Task: estimate the rev-vdW-DF2 result for the reaction Mo(N(CH3)2)4(g) + 8 O2(g) → Mo(s) + 8 CO2(g) + 12 H2(g) + 2 N2(g) (remark: this method missed its lab check, putting depositions too far uphill).
Answer: electronic contribution to the reaction energy -28.77 eV, reaction free energy at 200 °C with each gas at 1 bar -38.43 eV, reaction free energy at 300 °C with each gas at 1 bar -39.98 eV and reaction free energy at 400 °C with each gas at 1 bar -41.57 eV

Task: estimate the r²SCAN result for the F-43m phase of InP with Sn-for-In substitution at 6.25% of the In positions (doping level 1.2×10²¹ cm⁻³) (periodic array of neutral dopants, at the undoped r2SCAN+rVV10 lattice, no spin-orbit coupling) (remark: the same calculation in HSE06 missed its lab check).
Answer: calculated band gap change of the undoped host at the same electron concentration in a jellium background -0.018 eV

Q: What does HSE06 on r²SCAN geometries give for the CTB on (111) in indium monoarsenide (space group No. 216) (a rotation twin, with 10×10²⁰ free holes per cm³) (remark: not checked against measurements; the cell has little or no gap)?
A: The fault energy per unit area is 13.0 mJ/m².

Q: What does HSE give for polar orthorhombic (Pca21) ZrO2 with S on 3.12% of the anion sites (stress-free, Zr32O62S2 cell) (remark: not checked against measurements)?
A: The calculated band gap (counting any defect levels) is 3.70 eV.

Task: estimate the LDA result for perovskite BaTiO3 ((001) film at -3% biaxial strain, space group P4mm, pseudocubic axes a ≤ b) (remark: not checked against measurements).
Answer: site-averaged Ti polar displacement δ_a 0.000 Å, b component of the average Ti polar displacement 0.000 Å and average Ti polar off-centering along c 0.206 Å

Task: estimate the r²SCAN ΔSCF on r²SCAN+rVV10 geometries result for a C atom (bonded to 3 H and Si; one of 3 alike) of intact adsorbed SiMe3(NMe2) on Ir(111) slab with a p(2×2) array of O adatoms in threefold fcc positions (¼ monolayer) (coverage 0.98 per nm²) (remark: not checked against measurements; at best metastable, as a reacted form is lower).
Answer: C 1s BE shift from C attached to 3 H and one Si in TMSDMA vapor, after addition of the adsorbate-free substrate's work function -0.19 eV, C 1s core-level shift in the initial-state approximation, referenced to C bonded to 3 H and Si in gaseous Me3SiNMe2 and vacuum-aligned by adding the adsorbate-free surface's work function 1.37 eV and final-state component of the C 1s CLS vs C bonded to 3 H and Si in Me3SiNMe2(g), with the adsorbate-free surface work function Φ added -1.56 eV

Task: estimate the HSE06 on r²SCAN geometries result for an O atom (bonded to 3 In and 1 Zn; 3.66 Å from the defect) at an O vacancy holding one H (charge -1; as H on metal; the missing O was bonded to 2 In and 1 Ga; nearest metals Ga at 1.5 Å, In at 1.7 Å, In at 2.3 Å, Ga at 3.8 Å and In at 3.9 Å) in amorphous In-Ga-Zn oxide (In:Ga:Zn = 2:1:1) (remark: such values missed their lab check; a learned potential made the glass; metals trap two of the electrons, and in HSE06 such forms are almost never as stable as charge +1; the sign means little, as η is near 1).
Answer: ¹⁷O quadrupole coupling constant (C_Q) -3.11 MHz

Q: What does rev-vdW-DF2 give for the band of the Ge-H stretch of GeH bonded to three Ge (2 modes per cell) at the reacting site before the step Ge-H* + HfCl4 → Ge-HfCl3* + HCl on H-terminated Ge(100)-(2×1) (one H per dimer atom) (1.3 nm² cell) (remark: not checked against measurements)?
A: The I_IR per cell (E ⊥ surface) is 47 km/mol.

Task: estimate the HSE06 on r²SCAN geometries result for a Zn atom (bonded to 3 O and 1 H; to 4 O without the defect; 1.74 Å from the defect) at an O vacancy holding one H (charge -1; as H on metal; the missing O was bonded to 1 In, 1 Ga and 2 Zn; nearest metals Ga at 1.5 Å, In at 1.9 Å, Zn at 2.2 Å, In at 3.0 Å and In at 3.6 Å) in In-Ga-Zn oxide (amorphous, 2:1:2 metal atomic ratio) (remark: such values missed their lab check; a learned potential made the glass; metals trap two of the electrons, and in HSE06 such forms are almost never as stable as charge +1).
Answer: ⁶⁷Zn C_Q 35.1 MHz

Q: What does LDA give for Co at the Σ3(111)[1-10] symmetric tilt CTB of fcc Cu (substituting for Cu, 6.02 solute atoms per nm²) (remark: the solute's site lies off the boundary plane)?
A: The moment on the Co solute atom is 1.12 Bohr magnetons.

Task: estimate the HSE result for monoclinic (P21/c) HfO2 with Sc on 12.5% of the cation sites and Nb on 12.5% of the cation sites (stress-free, one quasi-random Hf24Sc4Nb4O64 cell) (remark: not checked against measurements).
Answer: shortest lattice parameter of the pseudocubic cell 5.100 Å, intermediate pseudocubic lattice parameter 5.149 Å and long-axis lattice parameter of the pseudocubic cell 5.283 Å

Q: What does GGA-PBEsol give for randomly placed Si vacancies in ZrSi2 (space group Cmcm) (11.8 per 100 lattice sites, or 18% of the Si sites)?
A: The r.m.s. atomic displacement √⟨u²⟩ relative to the lattice sites is 0.16 Å and the largest principal strain against the perfect crystal at equal volume (in any cell, uncertain by up to 2 points) is 1.3 %.

Q: What does LDA give for vacancy-compensated Co-doped Hf0.5Zr0.5O2 in the antipolar Pbca structure, 9.38% Co on cation sites, 4.69% V_O on O sites (stress-free, one quasi-random Zr15Hf14Co3O61 cell) (remark: not checked against measurements)?
A: The calculated band gap (counting any defect levels) is 0.09 eV.

Task: estimate the HISS result for F on O's site in amorphous In-Ga-Zn oxide (In:Ga:Zn = 1:1:2) (at an O site originally bonded to Zn at 1.94 Å, Zn at 2.00 Å, In at 2.12 Å, Ga at 2.14 Å) (remark: a learned potential made the glass; not checked against measurements; one site in one model; includes a lasting rearrangement of the glass).
Answer: V_O filling energy per ½F2 (charge 0 vacant, +1 occupied, ε_F at the CBM, negative if energy is released) -4.01 eV and V_O filling energy per ½F2 (charge +2 vacant, +1 occupied, ε_F at the CBM, negative if energy is released) -5.84 eV

Q: What does GGA-PBEsol give for P21/c HfO2 co-doped with 3.12% La and 3.12% Al on the cation sublattice, charge-compensated by vacancies on 1.56% of O sites (stress-free, one quasi-random Hf30LaAlO63 cell)?
A: The average low-frequency dielectric constant at constant strain is 18.9, the smallest eigenvalue of the static ε_r tensor at zero strain change is 15.9, the middle eigenvalue of the static dielectric tensor at fixed strain is 19.9 and the largest principal static dielectric constant at fixed strain is 20.9.

Q: What does GGA-PBEsol give for vacancy-compensated Nd-doped HfO2 in the antipolar Pbca structure, 12.5% Nd on cation sites, 3.12% V_O on O sites (stress-free, one quasi-random Hf28Nd4O62 cell) (remark: not checked against measurements)?
A: The shortest lattice parameter of the pseudocubic cell is 5.073 Å, the intermediate pseudocubic lattice parameter is 5.132 Å and the long-axis lattice parameter of the pseudocubic cell is 5.232 Å.